formula	symmetry	functional	result
V3Se3S	Cm	DFT (r2SCAN)	volumetric mass density 5.218 g/cm^3; mean nearest-neighbour distance 2.480 Å; cell parameter a 13.13 Å; cell parameter along the b axis 3.647 Å; length of lattice vector c 6.317 Å; angle between the a and c axes of the conventional cell 117.5 °
Ba₃Be₃As₂PH₃	#146	hybrid DFT (HSE06)	volumetric mass density 4.821 g/cm^3; mean nearest-neighbour distance 1.939 Å; cell parameter a 7.056 Å; length of lattice vector c 14.93 Å; P–neighbour distance averaged over the 3 closest atoms 2.313 Å; As–neighbour distance averaged over the 3 closest atoms 2.426 Å
RbCdBiBr₅Cl	#1	hybrid DFT (HSE06)	volumetric mass density 4.013 g/cm^3; mean nearest-neighbour distance 2.818 Å; cell parameter a 7.251 Å; cell parameter along the b axis 7.263 Å; length of lattice vector c 7.579 Å; Br–neighbour distance averaged over the 2 closest atoms 2.833 Å
Al₅N₂PSb₂	#44	DFT (r2SCAN)	volumetric mass density 4.229 g/cm^3; mean nearest-neighbour distance 2.141 Å; cell parameter a 3.293 Å; cell parameter along the b axis 20.73 Å; length of lattice vector c 5.031 Å; Sb–neighbour distance averaged over the 4 closest atoms 2.749 Å
TaV₅CrGa	#25	DFT (r2SCAN)	volumetric mass density 8.413 g/cm^3; mean nearest-neighbour distance 2.404 Å; cell parameter a 4.767 Å; cell parameter along the b axis 4.767 Å; length of lattice vector c 4.842 Å; V–neighbour distance averaged over the 14 closest atoms 2.784 Å
Mg₃CdIr₄Rh₄Al₄	#215	DFT (r2SCAN)	volumetric mass density 10.82 g/cm^3; mean nearest-neighbour distance 2.622 Å; cell parameter a 6.093 Å; Mg–neighbour distance averaged over the 8 closest atoms 2.628 Å; Cd–neighbour distance averaged over the 8 closest atoms 2.671 Å
Cd₄Sn₄SeS₅Te₂	#107	DFT (r2SCAN)	volumetric mass density 5.837 g/cm^3; mean nearest-neighbour distance 2.725 Å; cell parameter a 5.807 Å; length of lattice vector c 23.94 Å; Se–neighbour distance averaged over the 6 closest atoms 2.913 Å; S–neighbour distance averaged over the 6 closest atoms 2.923 Å
PdPtNi₃GeSi₃	#6	DFT (r2SCAN)	volumetric mass density 9.013 g/cm^3; mean nearest-neighbour distance 2.377 Å; cell parameter a 6.090 Å; cell parameter along the b axis 3.547 Å; length of lattice vector c 6.193 Å; angle between the a and c axes of the conventional cell 119.1 °